First-principles data

crystal  system  method  remark  result
Al(CH₃)₂F* → Al(CH₃)₂* + F* over the clean Al-terminated D023-ZrAl₃(110) surface  -  harmonic transition-state theory on rev-vdW-DF2  this method missed its lab check on barriers  log10 of the forward rate constant in s⁻¹ (200 °C) 8.5; log10 of the forward rate constant in s⁻¹ (300 °C) 9.3; log10 of the forward rate constant in s⁻¹ (400 °C) 9.9; log10 of the backward rate constant in s⁻¹ (300 °C, per site at unit coverages) 10.9; log10 of the reaction probability per collision from the gas (300 °C) 0.0
the reaction Ni(CO)* → Ni* + CO* on Al-terminated NiAl(100)  -  harmonic transition-state theory on RPBE//rev-vdW-DF2  the barrier may be too low, as DFT didn't follow the whole path  log10 of the forward rate constant in s⁻¹ (200 °C) 1.2; log10 of the forward rate constant in s⁻¹ (300 °C) 3.2; log10 of the forward rate constant in s⁻¹ (400 °C) 4.6; log10 of the backward rate constant in s⁻¹ (300 °C, per site at unit coverages) 9.3
the reaction Ni(CH2CHCH2)(Cp)* → Ni(CH2CCH2)(Cp)* + H* on Si-terminated NiSi2(111) precovered with 5.2 CH3 per nm²  1.15 nm² cell  harmonic transition-state theory on r2SCAN+rVV10//rev-vdW-DF2  the same calculation in rev-vdW-DF2 missed its lab check on clean surfaces' barriers; DFT didn't follow the whole path; may be too fast, as any rise to the separated fragments isn't counted  log10 of the forward rate constant in s⁻¹ (200 °C) -4.8; log10 of the forward rate constant in s⁻¹ (300 °C) -1.6; log10 of the forward rate constant in s⁻¹ (400 °C) 0.7; log10 of the reaction probability per collision from the gas (300 °C, if the layer doesn't block it) -13.2
reaction Ru(acac)2(CO)2* → Ru(acac)2(CO)* + CO* on Ru(10-11)  acac: acetylacetonate  harmonic transition-state theory on rev-vdW-DF2  this method missed its lab check on barriers  log10 of the forward rate constant in s⁻¹ (200 °C) 11.4; log10 of the forward rate constant in s⁻¹ (300 °C) 11.7; log10 of the forward rate constant in s⁻¹ (400 °C) 12.0; log10 of the backward rate constant in s⁻¹ (300 °C, per site at unit coverages) 3.1; log10 of the reaction probability per collision from the gas (300 °C) 0.0
decomposition C₂H₅* → CH₃* + CH₂* on Si/Ti-terminated C54-structured TiSi₂(131) (axes a < b < c)  -  harmonic transition-state theory on RPBE//rev-vdW-DF2  -  log10 of the forward rate constant in s⁻¹ (200 °C) 1.5; log10 of the forward rate constant in s⁻¹ (300 °C) 3.7; log10 of the forward rate constant in s⁻¹ (400 °C) 5.2; log10 of the backward rate constant in s⁻¹ (300 °C, per site at unit coverages) 2.6
transfer of CO from Ir(acac)(CO)* to the surface, forming Ir(acac)* and CO*, on Ir(100)  acac: acetylacetonate  harmonic transition-state theory on r2SCAN+rVV10//rev-vdW-DF2  the same calculation in rev-vdW-DF2 missed its lab check on barriers  log10 of the forward rate constant in s⁻¹ (200 °C) 9.4; log10 of the forward rate constant in s⁻¹ (300 °C) 10.0; log10 of the forward rate constant in s⁻¹ (400 °C) 10.4; log10 of the backward rate constant in s⁻¹ (300 °C, per site at unit coverages) 7.8
reaction Rh(C2H4)2(acac)* → Rh(C2H4)2* + acac* on Rh(211) precovered with 7.9 NH per nm²  1.78 nm² cell, acac: acetylacetonate  harmonic transition-state theory on optB88-vdW//rev-vdW-DF2  the same calculation in rev-vdW-DF2 missed its lab check on clean surfaces' barriers; may be too fast, as any rise to the separated fragments isn't counted  log10 of the forward rate constant in s⁻¹ (200 °C) -6.4; log10 of the forward rate constant in s⁻¹ (300 °C) -3.0; log10 of the forward rate constant in s⁻¹ (400 °C) -0.7; log10 of the reaction probability per collision from the gas (300 °C, if the layer doesn't block it) -9.0
reaction Si3H8* + F* → SiH3SiH2SiH2* + HF* on Si-terminated MnP-type RhSi(011) (axes b < a < c) precovered with 10.1 F per nm²  periodic surface cell of 1.58 square nanometres  harmonic transition-state theory on optB88-vdW//rev-vdW-DF2  the same calculation in rev-vdW-DF2 missed its lab check on clean surfaces' barriers; the surface itself rearranges; the layer rearranges into a lower form than its reference; the layer has a lower arrangement that the search missed; may include a further rebuilding of the surface; only an estimate, as no saddle converged  log10 of the forward rate constant in s⁻¹ (200 °C, per site at unit coverages) -14.5; log10 of the forward rate constant in s⁻¹ (300 °C, per site at unit coverages) -9.4; log10 of the forward rate constant in s⁻¹ (400 °C, per site at unit coverages) -5.8
reaction Al(EtCp)Cl2* → AlCl2* + (EtCp)* on Al/Ru-terminated RuAl(110)  -  harmonic transition-state theory on r2SCAN+rVV10//rev-vdW-DF2  the same calculation in rev-vdW-DF2 missed its lab check on barriers; an adsorbate's ring lies on the surface, and has nearly left its metal; the slab's lower magnetic state isn't used  log10 of the forward rate constant in s⁻¹ (200 °C) 9.2; log10 of the forward rate constant in s⁻¹ (300 °C) 10.0; log10 of the forward rate constant in s⁻¹ (400 °C) 10.6
reaction Mo(N(CH3)2)2N* → Mo(N(CH3)2)2* + N* on Mo/N-terminated β-Mo2N(001)  -  harmonic transition-state theory on RPBE//rev-vdW-DF2  -  log10 of the forward rate constant in s⁻¹ (200 °C) -2.3; log10 of the forward rate constant in s⁻¹ (300 °C) 0.5; log10 of the forward rate constant in s⁻¹ (400 °C) 2.4; log10 of the backward rate constant in s⁻¹ (300 °C, per site at unit coverages) 2.8
the reaction Si3H8* → SiH3SiHSiH3* + H* on Ru/Si-terminated CsCl-type RuSi(110) precovered with 2.1 tmm per nm²  0.97 nm² cell, tmm: trimethylenemethane  harmonic transition-state theory on r2SCAN+rVV10//rev-vdW-DF2  the same calculation in rev-vdW-DF2 missed its lab check on clean surfaces' barriers; an adsorbate has partly split; it may split as it lands; the barrier may be far too high, as the path may not begin at the reactant's lowest pose  log10 of the forward rate constant in s⁻¹ (200 °C) -0.2; log10 of the forward rate constant in s⁻¹ (300 °C) 2.5; log10 of the forward rate constant in s⁻¹ (400 °C) 4.4
elementary step SiH₃N(CH₃)₂* → N(CH₃)₂* + SiH₃* on NiSi(111) (Ni/Si termination) precovered with 6.9 Cl per nm²  periodic surface cell of 1.16 square nanometres  harmonic transition-state theory on r2SCAN+rVV10//rev-vdW-DF2  the same calculation in rev-vdW-DF2 missed its lab check on clean surfaces' barriers; the layer rearranges into a higher form than its reference, and a lower one may exist; only an estimate, as no saddle converged; may be too fast, as any rise to the separated fragments isn't counted  log10 of the forward rate constant in s⁻¹ (200 °C) -3.7; log10 of the forward rate constant in s⁻¹ (300 °C) -1.1; log10 of the forward rate constant in s⁻¹ (400 °C) 0.7; log10 of the reaction probability per collision from the gas (300 °C, if the layer doesn't block it) -12.1
reaction Ti(cyclo[CCHCHCHCH])(Cp)* → Ti(Cp)* + cyclo[CCHCHCHCH]* on Si-terminated TiSi(210) (axes b < c < a)  -  harmonic transition-state theory on RPBE//rev-vdW-DF2  an adsorbate's ring lies on the surface, and has nearly left its metal  log10 of the forward rate constant in s⁻¹ (200 °C) 9.0; log10 of the forward rate constant in s⁻¹ (300 °C) 9.6; log10 of the forward rate constant in s⁻¹ (400 °C) 10.1
CH₃NH* → CH₃* + NH* on the Si-terminated HfSi(210) surface (b < c < a)  -  harmonic transition-state theory on RPBE//rev-vdW-DF2  -  log10 of the forward rate constant in s⁻¹ (200 °C) -1.3; log10 of the forward rate constant in s⁻¹ (300 °C) 1.3; log10 of the forward rate constant in s⁻¹ (400 °C) 3.2; log10 of the backward rate constant in s⁻¹ (300 °C, per site at unit coverages) -3.5
the reaction AlH3(N(CH3)3)* → AlH3* + N(CH3)3* on Al-terminated Al3Ti(110) precovered with 3.6 CH3CH(CH3)O per nm²  1.4 nm² cell  harmonic transition-state theory on optB88-vdW//rev-vdW-DF2  the same calculation in rev-vdW-DF2 missed its lab check on clean surfaces' barriers; the layer rearranges into a higher form than its reference, and a lower one may exist; the barrier may be far too high, as the top wasn't joined to the reactant; no saddle, as the path falls straight to the products; may be too fast, as any rise to the separated fragments isn't counted  log10 of the forward rate constant in s⁻¹ (200 °C) 7.0; log10 of the forward rate constant in s⁻¹ (300 °C) 8.1; log10 of the forward rate constant in s⁻¹ (400 °C) 8.8; log10 of the reaction probability per collision from the gas (300 °C, if the layer doesn't block it) -4.1
MoO₂Br₂* dissociation into MoOBr₂* and O* on Si-terminated Mo₃Si(110) with 7.4 preadsorbed Cl atoms per nm²  periodic surface cell of 1.35 square nanometres  harmonic transition-state theory on rev-vdW-DF2  this method missed its lab check on clean surfaces' barriers; the layer rearranges into a higher form than its reference, and a lower one may exist; the saddle has no imaginary mode on a rigid slab; may be too fast, as any rise to the separated fragments isn't counted  log10 of the forward rate constant in s⁻¹ (200 °C) 5.2; log10 of the forward rate constant in s⁻¹ (300 °C) 6.3; log10 of the forward rate constant in s⁻¹ (400 °C) 7.1